bare Co(0001), surface Co atom (bonded to H and 9 Co, and to C of the adsorbate; 0.1 Å above the adsorbate-free surface's top heavy atom) beside intact adsorbed AlMe2Cl, coverage 1.19 per nm² | PBEsol ΔSCF on r2SCAN+rVV10 geometries (remark: its lab check passed, but had no case like this; partly dissociated, with a bond stretched by over 18%; at best metastable, as a reacted form is lower; about the mean of a spin-split line) | Co 2p3/2 binding energy shift relative to the substrate peak: -0.15 eV